Computed values

* quartz (SiO2) (P3_221), oxygen divacancy, charge +1, spin 1/2, about C1 symmetry, nucleus: Si with 2 O at 1.64 Å and 1 Si at 2.41 Å, with the most spin: DD-PBE0 on HSE06 geometries (remark: this charge is never the stable one) spin density integrated over the atom's Voronoi cell 0.662 electrons
* OH-terminated m-HfO2(-111) (terminal OH: 2.3 nm⁻², bridging OH: 2.3 nm⁻²), surface O atom (bonded to 3 Hf, and to Zr of the adsorbate; 1.1 Å below the adsorbate-free surface's top heavy atom) beside intact adsorbed Zr(NMe2)4, surface coverage 0.76 nm⁻²: PBEsol ΔSCF on r²SCAN+rVV10 geometries (remark: its lab check passed, but had no case like this; at best metastable, as a reacted form is lower) O 1s XPS peak position on a binding-energy scale zeroed at the adsorbate-free surface's vacuum level and calibrated with one measured line 535.26 eV, ΔBE(O 1s) vs. the substrate peak -0.09 eV
* gas-phase dissociative ionization e⁻ + W(NtBu)2 → W(NtBu)⁺ + NtBu + 2 e⁻: r²SCAN-D4//ωB97X-D3(BJ) (remark: not checked against measurements) minimum energy thermochemically required for the reaction at 0 K 11.74 eV
* isolated neutral Sr–Ta diatomic system, lowest-energy electronic state found: scalar-relativistic r²SCAN splitting between the two lowest-energy electron configurations found (R = 0.35 Å) 0.53 eV, splitting between the two lowest-energy electron configurations found (R = 0.45 Å) 0.84 eV, splitting between the two lowest-energy electron configurations found (R = 0.9 Å) 0.05 eV, splitting between the two lowest-energy electron configurations found (R = 1 Å) 0.28 eV, splitting between the two lowest-energy electron configurations found (R = 1.1 Å) 0.84 eV, splitting between the two lowest-energy electron configurations found (R = 1.2 Å) 0.27 eV